Simulation summary

When tetragonal Cu2 Hg1 Se4 Si1 (I-4, no. 82) (pressure: 4 GPa) is calculated with DFT-PBEsol, the change in volume is -4.830 %. When tetragonal Au1 Bi3 (P4/mmm, no. 123) (pressure: 2 GPa) is calculated with DFT-PBEsol, the change in volume is -3.245 %.